BiMnWO6 (Cc, No. 9)
functional: r²SCAN+U
average net Bader charge per Bi atom: 2.11 e
average net Bader charge per Mn atom: 1.85 e
average net Bader charge per W atom: 3.18 e
average net Bader charge per O atom: -1.19 e

La(SH)S (P2_1/m, No. 11)
functional: r2SCAN meta-GGA
average net Bader charge per La atom: 1.96 e
average net Bader charge per H atom: -0.01 e
average net Bader charge per S atom: -0.98 e

BaPt6Al12 (R-3m)
functional: r2SCAN meta-GGA
average net Bader charge per Ba atom: 1.15 e
average net Bader charge per Pt atom: -3.63 e
average net Bader charge per Al atom: 1.72 e

SnAsI5 (P-1, No. 2)
functional: r²SCAN+rVV10
average net Bader charge per Sn atom: 0.96 e
average net Bader charge per As atom: 0.60 e
average net Bader charge per I atom: -0.31 e

ZnIn2TiO6 (R3, No. 146)
functional: r2SCAN meta-GGA
average net Bader charge per Zn atom: 1.35 e
average net Bader charge per In atom: 1.98 e
average net Bader charge per Ti atom: 2.33 e
average net Bader charge per O atom: -1.27 e

CrVO4-type InPO4
functional: r2SCAN meta-GGA
average net Bader charge per In atom: 2.11 e
average net Bader charge per P atom: 3.88 e
average net Bader charge per O atom: -1.50 e

Sr2Au3Ga2 (Cmcm, No. 63)
functional: r2SCAN meta-GGA
average net Bader charge per Sr atom: 1.42 e
average net Bader charge per Au atom: -1.08 e
average net Bader charge per Ga atom: 0.20 e

Cs3BaCa2I9 (P-3m1)
functional: r²SCAN+rVV10
average net Bader charge per Cs atom: 0.88 e
average net Bader charge per Ba atom: 1.48 e
average net Bader charge per Ca atom: 1.51 e
average net Bader charge per I atom: -0.79 e

SnV4Se8 (F-43m, No. 216)
functional: r2SCAN meta-GGA
average net Bader charge per Sn atom: 1.20 e
average net Bader charge per V atom: 1.36 e
average net Bader charge per Se atom: -0.83 e

Rb2NpBr2Cl4 (I4/mmm, No. 139)
functional: r²SCAN+U
average net Bader charge per Rb atom: 0.90 e
average net Bader charge per Np atom: 2.27 e
average net Bader charge per Br atom: -0.65 e
average net Bader charge per Cl atom: -0.69 e

Sr2CuTiSe5 (Cmc2_1, No. 36)
functional: r2SCAN meta-GGA
average net Bader charge per Sr atom: 1.51 e
average net Bader charge per Cu atom: 0.43 e
average net Bader charge per Ti atom: 1.75 e
average net Bader charge per Se atom: -1.04 e

BaMg11Zn (C2/m)
functional: r2SCAN meta-GGA
average net Bader charge per Ba atom: 1.00 e
average net Bader charge per Zn atom: -3.66 e

Ta4NbB6 (Cmmm, No. 65)
functional: r2SCAN meta-GGA
average net Bader charge per Ta atom: 1.16 e
average net Bader charge per Nb atom: 1.43 e
average net Bader charge per B atom: -1.01 e

SrGaGe (P3m1, No. 156)
functional: r2SCAN meta-GGA
average net Bader charge per Sr atom: 1.35 e
average net Bader charge per Ga atom: -0.36 e
average net Bader charge per Ge atom: -0.99 e

Li6CdI8 (Fm-3m, No. 225)
functional: r²SCAN+rVV10
average net Bader charge per Li atom: 0.91 e
average net Bader charge per Cd atom: 0.90 e
average net Bader charge per I atom: -0.79 e

K3LuSi3O9 (Pmn2_1, No. 31)
functional: r2SCAN meta-GGA
average net Bader charge per K atom: 0.87 e
average net Bader charge per Lu atom: 2.27 e
average net Bader charge per Si atom: 3.31 e
average net Bader charge per O atom: -1.65 e

HfRh5P (P4/mmm, No. 123)
functional: r2SCAN meta-GGA
average net Bader charge per Hf atom: 1.81 e
average net Bader charge per Rh atom: -0.36 e
average net Bader charge per P atom: -0.03 e

C4H4Br2O4 (P2_1/c, No. 14)
functional: r²SCAN+rVV10
average net Bader charge per C atom: 0.87 e
average net Bader charge per H atom: 0.40 e
average net Bader charge per O atom: -1.23 e
average net Bader charge per Br atom: -0.08 e

RbU(SO4)2 (P6_3/mmc, No. 194)
functional: r²SCAN+U
average net Bader charge per Rb atom: 0.92 e
average net Bader charge per U atom: 2.36 e
average net Bader charge per S atom: 4.07 e
average net Bader charge per O atom: -1.43 e

LaAl12O19 (P6_3mc, No. 186)
functional: r2SCAN meta-GGA
average net Bader charge per La atom: 1.88 e
average net Bader charge per Al atom: 2.57 e
average net Bader charge per O atom: -1.72 e

Sc3PdS (Cmcm, No. 63)
functional: r2SCAN meta-GGA
average net Bader charge per Sc atom: 1.43 e
average net Bader charge per Pd atom: -2.58 e
average net Bader charge per S atom: -1.73 e

Na6CdGe2 (C2/m)
functional: r2SCAN meta-GGA
average net Bader charge per Na atom: 0.75 e
average net Bader charge per Cd atom: -0.62 e
average net Bader charge per Ge atom: -1.95 e

La2ScIn (P4/mmm, No. 123)
functional: r2SCAN meta-GGA
average net Bader charge per La atom: 0.54 e
average net Bader charge per Sc atom: 0.80 e
average net Bader charge per In atom: -1.88 e

YbMnF5 (C2/c, No. 15)
functional: r²SCAN+U
average net Bader charge per Yb atom: 2.27 e
average net Bader charge per Mn atom: 1.74 e
average net Bader charge per F atom: -0.80 e